DFT results

GGA-PBEsol predicts that V2Pb (I4/mmm, no. 139) has a lowest zone-centre optic mode frequency (negative when imaginary) of 144.8 cm-1.
MACE-MPA-0 (machine-learned potential) predicts that Sr4MgTe5 (I4/mmm, no. 139) has a lowest zone-centre optic mode frequency (negative when imaginary) of -118.4 cm-1.
PET-MAD-S 1.6+D3(BJ) (machine-learned potential) gives SrAu2F12 (P-4m2, no. 115) a lowest zone-centre optic mode frequency (negative when imaginary) of -48.75 cm-1.
PET-OMat-S (machine-learned potential) predicts that Fe2Pt3Ni2 (I4mm, no. 107) has a lowest zone-centre optic mode frequency (negative when imaginary) of 57.33 cm-1.
SevenNet-l3i5 (machine-learned potential) gives TiTe3Se (Ama2, no. 40) a lowest zone-centre optic mode frequency (negative when imaginary) of 45.93 cm-1.
SevenNet-0 (machine-learned potential) predicts that ScHfTaO6 (P-31c, no. 163) has a lowest zone-centre optic mode frequency (negative when imaginary) of 47.98 cm-1.
PET-OMat-S (machine-learned potential) gives TaB3 (R-3m, no. 166) a lowest zone-centre optic mode frequency (negative when imaginary) of 110.6 cm-1.
PET-MAD-S 1.6 (machine-learned potential) gives BaMoS3 (Pm-3m, no. 221) a lowest zone-centre optic mode frequency (negative when imaginary) of 65.03 cm-1.
GGA-PBEsol predicts that Li2Y2SiS6 (Cc, no. 9) has a lowest zone-centre optic mode frequency (negative when imaginary) of 48.36 cm-1.
PET-OMat-S (machine-learned potential) predicts that FeSn5 (I4/mcm) has a lowest zone-centre optic mode frequency (negative when imaginary) of 16.29 cm-1.
GGA-PBEsol predicts that Mo3Pt4Co (Cmm2) has a lowest zone-centre optic mode frequency (negative when imaginary) of 83.66 cm-1.
GGA-PBEsol predicts that FeCoIn (I4mm, no. 107) has a lowest zone-centre optic mode frequency (negative when imaginary) of 154.6 cm-1.
PBEsol+U predicts that LiScO2 (R-3m, no. 166) has a lowest zone-centre optic mode frequency (negative when imaginary) of -131.2 cm-1, a mean high-frequency relative permittivity of 3.755, a mean long-wavelength refractive index of 1.938 and a birefringence n_∥ − n_⊥ relative to the optic axis of -0.295.
HSE predicts that MgPd6In (P4/mmm, no. 123) has a lowest zone-centre optic mode frequency (negative when imaginary) of 79.63 cm-1.
GGA-PBEsol predicts that BaMg2Au3 (P4/mmm, no. 123) has a lowest zone-centre optic mode frequency (negative when imaginary) of 49.01 cm-1.
MACE-MPA-0 (machine-learned potential) gives Mn2NiAl3 (P4/mmm, no. 123) a lowest zone-centre optic mode frequency (negative when imaginary) of 126.0 cm-1.